First-principles data

According to VASP (PBEsol, Makov-Payne), a single Sn dopant in HfO2 at a relative chemical potential Δμ(O) of −1 eV (remark: Fermi level 2 eV below the conduction edge) has a formation energy of 0.459 eV.